Calculated properties

When the Cr–Tl pair (neutral atoms, isolated) (spin treatment: unrestricted, state: lowest found) is calculated with scalar-relativistic PBE0 (remark: unlike r2SCAN's), the net number of unpaired spins (1.2 Å apart) is 3. When the I–Os pair (neutral atoms, isolated) (spin treatment: unrestricted, state: lowest found) is calculated with scalar-relativistic PBE0 (remark: unlike r2SCAN's), the net number of unpaired spins (1.2 Å apart) is 1. When the S–Tl pair (neutral atoms, isolated) (spin treatment: unrestricted, state: lowest found) is calculated with scalar-relativistic r²SCAN, the net number of unpaired spins (0.7 Å apart) is 1, the net number of unpaired spins (0.8 Å apart) is 1, the net number of unpaired spins (0.9 Å apart) is 1, the net number of unpaired spins (1 Å apart) is 1, the net number of unpaired spins (1.1 Å apart) is 1 and the net number of unpaired spins (1.2 Å apart) is 1. We ran scalar-relativistic r²SCAN on the Si–Sb pair (neutral atoms, isolated) (spin treatment: unrestricted, state: lowest found) and found that its net number of unpaired spins (0.7 Å apart) is 1, its net number of unpaired spins (0.8 Å apart) is 1, its net number of unpaired spins (0.9 Å apart) is 1, its net number of unpaired spins (1 Å apart) is 1, its net number of unpaired spins (1.1 Å apart) is 1 and its net number of unpaired spins (1.2 Å apart) is 1.